Calculated properties

## amorphous HfO2 with 6.7 OH per nm², tetrakis(dimethylamido)hafnium adsorbed on a full inhibitor layer of acetic acid (bound by AcOH + OH* → C2H3O2* + H2O; 6.7 per nm²), 1.19 nm² cell
optB88-vdW//r²SCAN+rVV10 results
remark: not checked against measurements; one patch of a glass that a learned potential made
molecular E_ads, negative for exothermic adsorption: -1.19 eV

## amorphous Si3N4 surface with 4.3 NH2 nm⁻² and 4.3 NH nm⁻², Si2Cl6 adsorbed, supercell area of 1.16 nm²
HSE06-D3(BJ)//r²SCAN+rVV10 results
remark: not checked against measurements; includes a surface proton's move; one patch of a glass that a learned potential made; the slab has a lower form
molecular E_ads, negative for exothermic adsorption: -1.56 eV

## bare Ru(0001), tricarbonyl(trimethylenemethane)ruthenium adsorbed on a full inhibitor layer of ethanethiol (bound by EtSH → C2H5S* + ½ H2; 6.3 per nm²), less one molecule per cell,, 1.57 nm² cell
rev-vdW-DF2//r²SCAN+rVV10 results
remark: not checked against measurements
molecular E_ads, negative for exothermic adsorption: -0.38 eV

## (101)-oriented α-cristobalite SiO2 with single ≡Si–OH groups at a surface concentration of 4.9 nm⁻², bis(ethylcyclopentadienyl)ruthenium adsorbed on a full inhibitor layer of (dimethylamino)trimethylsilane (bound by SiMe3(NMe2) + H* → SiC3H9* + C2H7N; 2.5 per nm²), less one molecule per cell,, supercell area of 1.63 nm²
HSE06-D3(BJ)//r²SCAN+rVV10 results
remark: not checked against measurements
molecular E_ads, negative for exothermic adsorption: -0.89 eV

## bare W(110), tetrakis(ethylmethylamido)hafnium adsorbed on a full inhibitor layer of acetylacetone (enol) (bound by Hacac → C5H7O2* + ½ H2; 2.7 per nm²), less one molecule per cell,, 1.48 nm² cell
rev-vdW-DF2//r²SCAN+rVV10 results
remark: not checked against measurements
molecular E_ads, negative for exothermic adsorption: -0.91 eV

## clean Cu(111), MoO2Cl2 adsorbed on a full inhibitor layer of pyridine (bound by pyridine → C5H4N* + ½ H2; 4.7 per nm²), less one molecule per cell,, supercell area of 1.48 nm²
optB88-vdW//r²SCAN+rVV10 results
remark: not checked against measurements; the inhibitors move aside, over an unknown barrier
molecular E_ads, negative for exothermic adsorption: -1.28 eV

## clean TiN (100) facet, MoO2Cl2 adsorbed on a full inhibitor layer of pyrrole (bound by pyrrole → C4H4N* + ½ H2; 3.9 per nm²), supercell area of 1.78 nm²
rev-vdW-DF2//r²SCAN+rVV10 results
remark: not checked against measurements; the inhibitors move aside, over an unknown barrier
molecular E_ads, negative for exothermic adsorption: -1.62 eV

## amorphous Al2O3 with 7.2 OH per nm², trimethylaluminium adsorbed on a full inhibitor layer of acetic acid (bound by AcOH + OH* → C2H3O2* + H2O; 5.4 per nm²), less one molecule per cell,, 1.11 nm² cell
HSE06-D3(BJ)//r²SCAN+rVV10 results
remark: not checked against measurements; one patch of a glass that a learned potential made; the reference layer relaxed to a lower form; the slab has a lower form
molecular E_ads, negative for exothermic adsorption: -1.47 eV